First-principles data

crystal	system	method	remark	result
an isolated pair of neutral Si and Xe atoms	lowest electronic state found, head-on collision, by centre-of-mass energy	scalar-relativistic PBE0	not checked against measurements	closest-approach distance at 1 eV 2.276 Å; closest-approach distance at 3 eV 2.041 Å; closest-approach distance at 10 eV 1.743 Å; closest-approach distance at 30 eV 1.451 Å; closest-approach distance at 100 eV 1.106 Å; closest-approach distance at 300 eV 0.816 Å
La dissolved interstitially in low-k organosilicate glass (SiCOH) with two CH3 groups for every three Si	E$_F$ = E$_{CBM}$ − E$_g$/2	r2SCAN	not checked against measurements; the glass is a bond-switching model; a higher charge may be more stable	minimum-energy charge state q 1 e
SiO$_2$(101) (α-cristobalite, single SiOH: 4.9 nm⁻²)	O atom (in C9H17HfN2O3; bonded to O and C; accepting an H bond from O) of the adsorbed product of the step O-Hf(C5H5)(NMe2)2* + O3 → O-Hf(C5H5)(NMe2)(NMeCH2-OOOH)* (earlier: HfCp(NMe2)3 binds at O-H and loses NMe2 as HNMe2), θ = 0.61 nm⁻²	HSE06 ΔSCF on r2SCAN+rVV10 geometries	its lab check passed, but had no case like this; the product may have lower forms; less sure, as electrons probably drifted into a level that the hole pulls down	E$_B$(O 1s) (adsorbate-free surface E$_{vac}$ = 0, calibrated to one experimental line) 539.31 eV; E$_B$(O 1s) − E$_B$(substrate O 1s) 1.36 eV
ZrO$_2$:Cd (Pca2₁, 6.25% cation-site substitution, 3.12% of O sites vacant for charge balance)	unstressed, one Zr$_{30}$Cd$_2$O$_{62}$ special quasi-random structure, single-domain, long axis labelled 1, positive 3 along the polarization relative to the fluorite parent phase	r2SCAN	not checked against measurements	second-order elastic constant C11 327 GPa; second-order elastic constant C22 351 GPa; second-order elastic constant C33 359 GPa; second-order elastic constant C23 124 GPa; second-order elastic constant C13 107 GPa; second-order elastic constant C12 131 GPa